{"formula": "MoRu8", "sg": "I4/mmm", "xc": "SevenNet-0 (machine-learned potential)", "formation enthalpy [eV atom⁻¹]": -0.04}
{"formula": "NbWCoAl6", "sg": "P2", "xc": "PET-OMat-S (machine-learned potential)", "formation enthalpy [eV atom⁻¹]": -0.17}
{"formula": "CaMgAg4Si2S8", "sg": "Amm2", "xc": "hybrid DFT (HSE06)", "remark": "doubtful: it includes the strain energy of another functional's geometry", "formation enthalpy [eV atom⁻¹]": -0.81}
{"formula": "ordered Hf0.25Zr0.75S0.25Te1.75", "sg": "P3m1", "xc": "HSE06+D3(BJ)", "remark": "doubtful: it includes the strain energy of another functional's geometry", "formation enthalpy [eV atom⁻¹]": -1.10}
{"formula": "BaPt3B", "sg": "P4mm", "xc": "TM", "formation enthalpy [eV atom⁻¹]": -0.40}
{"formula": "C8H18N2Se4", "sg": "C2/m", "xc": "r2SCAN+D3(BJ)", "formation enthalpy [eV atom⁻¹]": -0.08}
{"formula": "V6PdPt", "sg": "Pm-3", "xc": "RPA@r2SCAN", "formation enthalpy [eV atom⁻¹]": -0.32}
{"formula": "Hf2TaWS8", "sg": "P3m1", "xc": "rSCAN", "remark": "doubtful: it includes the strain energy of another functional's geometry", "formation enthalpy [eV atom⁻¹]": -1.30}